{"compound": "Si substituting for Ni at the (011) twin boundary in MnP-type NiSi", "system": "1.51 solute atoms per nm²", "method": "r2SCAN + Landauer transport", "remark": "this method missed its lab check on pure metals' clean boundaries; may not be converged", "additional specific resistance due to the solute [fΩ m²]": -0.020, "ASR (area-specific resistance) [fΩ m²]": 1.82, "mean reflection coefficient for electrons [%]": 50.6, "area-normalized Landauer conductance [×10¹⁵ S/m²]": 0.2782}
{"compound": "AlMe3 adsorbed on 4H-SiC(0001), with one H on each top Si atom", "system": "coverage 1.02 per nm², intact", "method": "ωB97M-V//r2SCAN+rVV10", "remark": "not checked against measurements; counts from the monomer, though the vapour can be largely dimers", "energy of adsorption, negative when adsorption is favorable [eV]": -0.45}
{"compound": "gas-phase reaction Si(CH3)3(N(CH3)2) + Si(OH)3(Si(OH)3) → Si(CH3)3(Si(OH)3) + Si(OH)3(N(CH3)2)", "system": "second reactant: a molecular model of an oxygen vacancy, which is an Si-Si bond; surface modeled: silica", "method": "PW6B95-D3(BJ)//ωB97X-D3(BJ)", "remark": "not checked against measurements", "molar reaction enthalpy Δ_rH at T = 298 K [kJ/mol]": -18.7}
{"compound": "beta-Ga₂O₃", "system": "beryllium-on-gallium substitution, tetrahedral Ga site, charge -1, no free-carrier scattering, 1e20 defects/cm³, averaged over directions", "method": "HSE06 (partly with r2SCAN force constants) + T-matrix and Boltzmann transport", "remark": "the same calculation in r2SCAN missed its lab check on dopants that give free carriers; the defect's scattering is probably a little low; the change in the bonds probably reaches beyond the atoms calculated", "phonon thermal conductivity at 200 K [W/(m K)]": 24.2, "phonon thermal conductivity at 400 K [W/(m K)]": 11.0, "phonon thermal conductivity at 600 K [W/(m K)]": 7.27}
{"compound": "amorphous HfO₂ surface bearing 6.7 OH groups per nm²", "system": "reaction O-H* + Hf(MeCp)2Me(OMe) → O-Hf(MeCp)2Me* + MeOH (Hf(MeCp)2Me(OMe) = methoxo(methyl)bis(methylcyclopentadienyl)hafnium) at a full inhibitor layer of acetylacetone (enol) (bound by Hacac + OH* → C5H7O2* + H2O; 3.3 per nm²), less one molecule per cell,, 1.19 nm² cell", "method": "r2SCAN+rVV10", "remark": "not checked against measurements; a spectator ligand has slipped on or left its metal; one patch of a glass that a learned potential made", "E_TS − E(separated reactants) [eV]": 1.36, "activation energy from the adsorbed state [eV]": 2.23, "ΔE‡ shift of the TS level by the inhibitor (inhibited − uninhibited, best site on each) [eV]": 2.07}
{"compound": "α-cristobalite SiO₂(101) with 4.9 Q3 silanols (single Si-OH) per nm²", "system": "reaction La-O-H* + Hf(NMe2)4 → La-O-Hf(NMe2)3* + HNMe2 (next cycle's ligand exchange; following O-H* + LaCp3 → O-La(C5H5)2* + CpH and then O-La(C5H5)2* + H2O → O-La(C5H5)(OH)* + CpH and then O-La(C5H5)(OH)* + H2O → O-La(OH)2* + CpH; the grafted La is bonded to two O and two OH of the surface), 1.63 nm² cell", "method": "r2SCAN+rVV10", "ZPE correction to the apparent activation barrier, measured from the separated reactants [eV]": -0.01, "zero-point vibrational contribution to the energy of reaction, from isolated reactants to isolated products [eV]": 0.09}
{"compound": "H interstitial in amorphous In-Ga-Zn-O (In:Ga:Zn = 5:1:6)", "system": "162-atom sample no. 3", "method": "DD-PBE0 + transition-state theory with r2SCAN prefactors", "remark": "a learned potential made the glass; the activation energy is too high, to judge by measurements", "activation energy for defect diffusion (charge +1, 100–400 °C) [eV]": 1.25, "log10 of the diffusion prefactor in cm²/s (charge +1, 100 to 400 °C)": -1.2}
{"compound": "one W adatom on W(110) with substitutional Al at x = 0.25 in the first atomic layer", "method": "DFT (PBEsol)", "remark": "not checked against measurements; the added element's arrangement is assumed", "minimum activation energy for surface diffusion by hopping [eV]": 1.851}
{"compound": "pristine molybdenum (110) substrate", "system": "F atom (bonded to 3 Mo of the surface; one of 2 alike) of reacted F2 (split into 2 × F (on Mo)), coverage 0.89 per nm²", "method": "RPBE ΔSCF on r2SCAN+rVV10 geometries", "remark": "not checked against measurements; other products may be lower", "F 1s binding energy shift relative to F bonded to F in gas-phase F₂, after adding the work function of the adsorbate-free surface [eV]": -7.62}
{"compound": "cleavage of hydrogen from surface-bound SiH₂CH₃, with SiHCH₃ and H both staying adsorbed, on Mo₃Si(110) terminated by silicon", "method": "RPBE//rev-vdW-DF2", "remark": "not checked against measurements", "ΔE of reaction with adsorbates at infinite separation [eV]": 0.15}
{"compound": "SiClF3 adsorbed on Si-terminated IrSi(011) (axes b < a < c)", "method": "detailed balance with unit sticking on rev-vdW-DF2", "remark": "this method missed its lab check on binding energies", "log10 of the desorption rate constant in s⁻¹ at 200 °C": 12.9, "log10 of the desorption rate constant in s⁻¹ at 300 °C": 13.3, "log10 of the desorption rate constant in s⁻¹ at 400 °C": 13.5}
{"compound": "hydrogen-free silicon oxycarbide glass with 9 atomic percent carbon (simulated as Si₄₂C₁₀O₆₄)", "system": "one HCl molecule, at one cell's bottleneck, in a ring of 8 Si, 2 C and 6 O atoms, centred 1.79 Å from the nearest atom of the undisturbed glass, closest contact H to O 1.58 Å, at the transition state", "method": "r2SCAN+rVV10", "remark": "the glass is a bond-switching model; for the intact gas, which may also react with the glass", "highest harmonic eigenfrequency of the guest with the glass immobilised [cm^-1]": 2200, "harmonic vibrational frequency of the guest's 2nd highest mode with the glass atoms frozen [cm^-1]": 970, "3rd highest guest harmonic frequency in the frozen-host approximation [cm^-1]": 640, "4th largest harmonic wavenumber of the guest species with the host immobilized [cm^-1]": 400, "5th largest harmonic wavenumber of the guest species with the host immobilized [cm^-1]": 260}